| crystal | system | functional | remark | result |
|---|---|---|---|---|
| the reaction TaCl5* → TaCl4* + Cl* on Al-terminated Al3Ta(110) precovered with 17.2 Al per nm² | 1.4 nm² cell | harmonic transition-state theory on RPBE//rev-vdW-DF2 | an adsorbed state may be short-lived; no saddle was found on the path; may be too fast, as any rise to the separated fragments isn't counted; the reactant is unbound in this method, so this means little | log10 of the forward rate constant in s⁻¹ (200 °C) 8.9; log10 of the forward rate constant in s⁻¹ (300 °C) 9.7; log10 of the forward rate constant in s⁻¹ (400 °C) 10.3 |
| reaction Ir(C2H4)2(acac)* → Ir(CH3C(O)CC(CH3)O)(C2H4)2* + H* on Ir(211) precovered with 2.2 Si per nm² | 1.82 nm² cell, acac: acetylacetonate | harmonic transition-state theory on rev-vdW-DF2 | this method missed its lab check on clean surfaces' barriers; an adsorbed state may be short-lived; may be too fast, as any rise to the separated fragments isn't counted | log10 of the forward rate constant in s⁻¹ (200 °C) 7.9; log10 of the forward rate constant in s⁻¹ (300 °C) 8.8; log10 of the forward rate constant in s⁻¹ (400 °C) 9.5 |
| Al(CH3)2Br* → Al(CH3)2* + Br* on the Al-terminated D0₂₃ ZrAl3(110) surface | - | harmonic transition-state theory on RPBE//rev-vdW-DF2 | - | log10 of the forward rate constant in s⁻¹ (200 °C) 12.1; log10 of the forward rate constant in s⁻¹ (300 °C) 12.1; log10 of the forward rate constant in s⁻¹ (400 °C) 12.2; log10 of the backward rate constant in s⁻¹ (300 °C, per site at unit coverages) 10.6; log10 of the reaction probability per collision from the gas (300 °C) -0.7 |
| CH2CHC(ads) → CHCHC(ads) + H(ads) on the Pt(111) surface | - | harmonic transition-state theory on optB88-vdW//rev-vdW-DF2 | the same calculation in rev-vdW-DF2 missed its lab check on barriers | log10 of the forward rate constant in s⁻¹ (200 °C) 1.8; log10 of the forward rate constant in s⁻¹ (300 °C) 3.8; log10 of the forward rate constant in s⁻¹ (400 °C) 5.3; log10 of the backward rate constant in s⁻¹ (300 °C, per site at unit coverages) 6.7 |
| the reaction HCOOH* → HCO* + OH* on Mo(110) precovered with 1.7 (CH3)3CN per nm² | 1.75 nm² cell | harmonic transition-state theory on r²SCAN+rVV10//rev-vdW-DF2 | the same calculation in rev-vdW-DF2 missed its lab check on clean surfaces' barriers | log10 of the forward rate constant in s⁻¹ (200 °C) 10.9; log10 of the forward rate constant in s⁻¹ (300 °C) 11.4; log10 of the forward rate constant in s⁻¹ (400 °C) 11.7; log10 of the backward rate constant in s⁻¹ (300 °C, per site at unit coverages) -4.2 |
| reaction Rh(acac)(cod)* + O* → Rh(cod)* + CH3C(O)2CHC(CH3)O* on Rh(111) precovered with 5.1 O per nm² | 1.57 nm² cell, acac: acetylacetonate, cod: 1,5-cyclooctadiene | harmonic transition-state theory on optB88-vdW//rev-vdW-DF2 | the same calculation in rev-vdW-DF2 missed its lab check on clean surfaces' barriers; the barrier may be far too high, as the path may not begin at the reactant's lowest pose; the barrier may be too low, as DFT didn't follow the whole path; DFT didn't follow the whole path; may be too fast, as any rise to the separated fragments isn't counted | log10 of the forward rate constant in s⁻¹ (200 °C, per site at unit coverages) -3.5; log10 of the forward rate constant in s⁻¹ (300 °C, per site at unit coverages) -0.7; log10 of the forward rate constant in s⁻¹ (400 °C, per site at unit coverages) 1.4 |
| AlHF2(ads) → AlF2(ads) + H(ads) on Al-terminated NiAl(100) | - | harmonic transition-state theory on optB88-vdW//rev-vdW-DF2 | the same calculation in rev-vdW-DF2 missed its lab check on barriers | log10 of the forward rate constant in s⁻¹ (200 °C) 9.0; log10 of the forward rate constant in s⁻¹ (300 °C) 9.7; log10 of the forward rate constant in s⁻¹ (400 °C) 10.2; log10 of the backward rate constant in s⁻¹ (300 °C, per site at unit coverages) 9.2; log10 of the reaction probability per collision from the gas (300 °C) 0.0 |
| elementary step CH3OH* → CH3O* + H* on the Ru(0001) surface precovered by 3.1 Me-amd nm⁻² | 1.59 nm² cell, Me-amd: N,N'-dimethylacetamidinate | harmonic transition-state theory on r²SCAN+rVV10//rev-vdW-DF2 | the same calculation in rev-vdW-DF2 missed its lab check on clean surfaces' barriers | log10 of the forward rate constant in s⁻¹ (200 °C) 6.9; log10 of the forward rate constant in s⁻¹ (300 °C) 7.5; log10 of the forward rate constant in s⁻¹ (400 °C) 8.0; log10 of the backward rate constant in s⁻¹ (300 °C, per site at unit coverages) 2.8; log10 of the reaction probability per collision from the gas (300 °C, if the layer doesn't block it) -5.0 |